DFT results

Sc2NiPtPd2ZnCd (I212121) by SG4 (remark: doubtful: it includes the strain energy of another functional's geometry) → formation energy referenced to the P4̄m2 phases of Sc₂Pt₂Pd₂ZnCd and Sc₂Ni₂Pd₂ZnCd 4.092 meV/atom